NaEuAu5Si3 (space group P4mm) by r2SCAN => net moment 0.70 μB/atom
LiCl·6H2O (space group P-1) by r²SCAN+D3 => net moment 0.00 μB/atom
Li4BaSrTe4 (space group P4/mmm) by HSEsol => volume 26.7 Å³/atom
KSn2IrS6 (space group P63/mcm), no spin by PBE => volume 28.4 Å³/atom
Li5Pt2H12 (space group C2) by r2SCAN => density 4.08 g/cm³, energy above competing phases 81 meV/atom, cohesive energy 2.85 eV/atom, states at Fermi level 0.14 per eV per atom
HoScO<sub>2</sub>Br<sub>2</sub> (space group Pmmn, orthorhombic) by r²SCAN+rVV10 => density 5.54 g/cm³, energy above competing phases 12 meV/atom
V<sub>4</sub>Zn<sub>5</sub> (space group I4/mmm, tetragonal) by PBE => net moment 0.00 μB/atom
PbBi<sub>2</sub>TiO<sub>6</sub> (space group P2<sub>1</sub>, monoclinic) by r2SCAN => density 7.84 g/cm³, energy above competing phases 65 meV/atom, cohesive energy 4.76 eV/atom